CsKBaMnBr6 (P3m1) | SCAN+rVV10 (remark: doubtful: it includes the strain energy of another functional's geometry) | alloy formation enthalpy from the P-3m1 parent compounds Cs$_2$BaMnBr$_6$ and K$_2$BaMnBr$_6$: 1.454 meV per atom